Computed values

According to r2SCAN shifted to the HSE06 gap, Ba$_{2}$ScPuO$_{6}$ in Fm$\bar{3}$m has an α$_{dir}$(589 nm) of 0.00 per μm and a limiting efficiency of a 0.5-micrometre-thick solar cell based on the direct absorption spectrum of 6.0 %.
At the r2SCAN shifted to the HSE06 gap + spin-orbit coupling level, Cs$_{2}$TlIrBr$_{6}$ in Fm$\bar{3}$m shows an α$_{dir}$(589 nm) of 0.00 per μm and a limiting efficiency of a 0.5-micrometre-thick solar cell based on the direct absorption spectrum of 8.5 %.
According to r2SCAN shifted to the HSE06 gap + spin-orbit coupling, Ca$_{3}$BiI$_{3}$ in Pm$\bar{3}$m has an α$_{dir}$(589 nm) of 6.7 per μm and a limiting efficiency of a 0.5-micrometre-thick solar cell based on the direct absorption spectrum of 30.8 %.
According to r2SCAN shifted to the HSE06 gap, Ac$_{2}$UNpN$_{6}$ in Fm$\bar{3}$m has an α$_{dir}$(589 nm) of 7.7 per μm and a limiting efficiency of a 0.5-micrometre-thick solar cell based on the direct absorption spectrum of 23.7 %.